Computed values

AM05 gives hexagonal MoSi₂ (uniaxial strain ε = -1% along [112̄0]) (remark: doubtful: the gap is so narrow that the bands may be crossed or inverted) a calculated band gap of 0.03 eV.

HSE06 gives CoCu₆Al₇ (space group #10) (-0.75% isotropic strain within the (001) plane) (remark: doubtful: the k-mesh, or the interpolation on it, may be too coarse) a density of states within about 0.4 eV of the Fermi level of 0.180 states/eV per atom.

MACE-MPA-0 (machine-learned potential) predicts that In₆NP₄As (space group #156) has a formation energy of -0.11 eV per atom.

PBEsol+DMFT gives PdAu₃Sn₆ (space group #156) (-2.4% isotropic strain within the (0001) plane) a largest lasting moment of a d shell in the paramagnet of 0.019 μB, a largest instantaneous moment of a d shell of 0.699 μB and a mass enhancement of the quasiparticles of 1.002.

r2SCAN predicts that PtNiGe₂ (space group #6) (-1.2% isotropic strain within the (100) plane) has a density of states within about 0.4 eV of the Fermi level of 0.310 states/eV per atom, an energy relative to the unstrained cell of 3.341 meV/atom and a mean in-plane stress, positive in tension of -2.932 GPa.

rev-vdW-DF2 predicts that ordered Cd₀.₅Hg₀.₅S (space group #11) has a volume of 24.9 Å³ per atom.

HSE06+D3 gives CO2 (space group Pbcn) (at 3 GPa) (remark: doubtful) a hole mass (harmonic mean over directions) of 2.424 m_e.

PBEsol gives Rb₂K₂AgAuP₂ (space group #6) (+1.5% isotropic strain within the (010) plane) an energy relative to the unstrained cell of 1.772 meV/atom and a mean in-plane stress, positive in tension of 0.661 GPa.

r2SCAN gives Ba₃As₂P (space group #189) an elastic constant C33 of 61.16 GPa, an elastic constant C44 of 23.34 GPa, a Poisson's ratio (Hill average) of 0.285, a longitudinal speed of sound in a polycrystal of 3.662 km/s, a transverse speed of sound in a polycrystal of 2.009 km/s and an elastic Debye temperature of 203.2 K.

HSE06 predicts that cassiterite (SnO₂) has a lattice constant a of 4.760 Å, a lattice constant c of 3.193 Å, a density of 6.920 g/cm³, a mean distance to the nearest neighbour of 2.060 Å, a shortest distance from Sn to its first shell of neighbours of 2.060 Å and a longest distance from Sn to its first shell of neighbours of 2.062 Å. Experiment gives it a = 4.738, c = 3.188 Å (rutile, 299 K, X-ray diffraction) and a density of 6.95 g/cm³ (cassiterite, single crystal).

mBJ gives KTlC₂O₆ (space group #148) (remark: doubtful) a mean electron effective mass of 1.25 electron masses.

r2SCAN gives Mn₅NiCu₄ (space group #156) (remark: not the ground state; doubtful) a volume of 13.2 Å³ per atom.

HSE06 predicts that Ag₂CdZn₃Ga₂S₈ (space group #1) (pressure: 4 GPa) has a calculated smallest direct gap of 2.850 eV.

PET-MAD-S 1.6 (machine-learned potential) gives GaAl₂B₂As₅ (space group #160) (remark: without LO-TO splitting) a highest zone-center phonon frequency of 656 cm⁻¹.

PBEsol predicts that cooperite (PtS) (+0.75% isotropic strain within the (001) plane) has a mean electron effective mass of 1.09 electron masses.

MACE-MPA-0 (machine-learned potential) predicts that Sb2Al3PAs4 (space group Imm2) has a volume of 26.2 Å³ per atom.

Stillinger-Weber (force field) predicts that Hg4Zn3Se2Te5 (space group R3m) has a bulk modulus of 49 GPa.

HISS predicts that LiSc4Ir2 (space group R-3m) (remark: doubtful: it relaxed to a cell whose proportions differ from the given one's by over 8%) has a density of states within about 0.2 eV of the Fermi level of 0.579 states/eV per atom.

PBEsol predicts that ScP (space group P-6m2) has a density of states within about 0.2 eV of the Fermi level of 0.166 states/eV per atom, a mean Fermi velocity of 4.225 10⁵ m/s and an energy relative to the NiAs type structure of 203.4 meV/atom.

N12-SX predicts that AsNS₂F₆ (space group #12) (pressure: 8 GPa) has a calculated smallest direct gap of 2.689 eV.

r2SCAN predicts that NiCo₄Ge₂ (space group #166) (+1.5% isotropic strain within the (0001) plane) (remark: doubtful) has a volume of 12.3 Å³ per atom.

PBEsol predicts that Sn₂TiGe₃Se₁₂ (space group #1) (at the lattice parameters of Sn₂SiGe₃Se₁₂) has a calculated band gap of 0.76 eV.

PET-OMat-S (machine-learned potential) gives Hf2W7 (space group P-3m1) a formation energy of 0.02 eV per atom.

HSE06 gives cubic Ba2BiTaO6 (space group Fm-3m) (at 2.5 GPa) a lattice constant a of 8.543 Å, a density of 8.102 g/cm³, a mean distance to the nearest neighbour of 2.218 Å, a shortest distance from Ta to its first shell of neighbours of 1.976 Å, a longest distance from Ta to its first shell of neighbours of 1.976 Å and a change in volume of -1.692 %.